bare TiN(100) surface, dicarbonyl(cyclopentadienyl)(ethyl)ruthenium adsorbed on a full inhibitor layer of bis(dimethylamino)dimethylsilane (bound by SiMe2(NMe2)2 → SiC4H12N* + C2H6N*; 1.1 per nm²), 1.78 nm² cell, gas at 10 Pa
functional: transition-state theory on rev-vdW-DF2//r2SCAN+rVV10
remark: not checked against measurements; its electronic state is in doubt; with estimated vibrations
base-10 logarithm of the equilibrium fractional coverage of the intact adsorbate at 250 °C, without reactions: -8.2

hydroxylated monoclinic HfO2(-111) slab with a terminal OH density of 2.3 nm⁻² and a bridging OH density of 2.3 nm⁻², reaction O-H* + Ru(dmbd)(CO)3 → O-Ru(CO)3(dmbd·H)* (Ru(dmbd)(CO)3 = tricarbonyl(2,3-dimethylbutadiene)ruthenium), 1.31 nm² cell, gas at 10 Pa
functional: transition-state theory on ωB97M-V//r2SCAN+rVV10
remark: r2SCAN+rVV10 missed its lab check on sticking probabilities; a lower path may exist; the product can fall back, so it assumes a further step that takes 1 s; with estimated vibrations
log10 of the site-normalized net reaction rate in s⁻¹ at 150 °C, with competing channels neglected: -12.4
log10 of the site-normalized net reaction rate in s⁻¹ at 250 °C, with competing channels neglected: -12.1
log10 of the site-normalized net reaction rate in s⁻¹ at 350 °C, with competing channels neglected: -12.8
log10 of the site-normalized net reaction rate in s⁻¹ at 450 °C, with competing channels neglected: -13.2